First-principles data

Calculations on InGaTeO6 in #163 (no spin) with r²SCAN+rVV10 yield a ρ of 6.98 g cm⁻³ and an atomization energy per atom of 4.36 eV/atom.

Calculations on CsAgBr2 in #63 with r²SCAN+rVV10 yield a ρ of 5.03 g cm⁻³, a formation energy with respect to competing phases of -6 meV per atom and an atomization energy per atom of 2.98 eV/atom.

Calculations on BeSnF4 in #8 with r²SCAN+rVV10 yield a ρ of 4.07 g cm⁻³ and an atomization energy per atom of 4.78 eV/atom.

With r²SCAN+rVV10, we obtain for DyAl2Si2 in #164 a ρ of 4.58 g cm⁻³, a formation energy with respect to competing phases of 1 meV per atom and a density of states at the Fermi level of 0.30 per eV per atom.